Computed values

DFT-r2SCAN predicts that dissolved Bi in RhAl intermetallic in Pm3̄m (chemical-potential range limited by precipitation of the pure elements or by vacancies forming spontaneously, without other compounds as competing phases) (remark: this method missed its lab check; may not be converged with the cell's size; this route is in doubt) has an equilibrium activation energy of diffusion by Rh vacancies, from its most stable site (Rh-rich) of 8.33 eV and an equilibrium activation energy of diffusion by Rh vacancies, from its most stable site (Al-rich) of 3.01 eV.